{"formula": "ScAuPd4", "sg": "F-43m", "case": "on the lattice of ErAuPd4", "xc": "MS0", "average DOS within approximately ±0.2 eV of the Fermi level [states/eV per atom]": 0.546}
{"formula": "P4SeO7", "sg": "P-1", "case": "at 6 GPa", "xc": "r2SCAN+D3(BJ)", "atomic volume [Å³ per atom]": 12.6}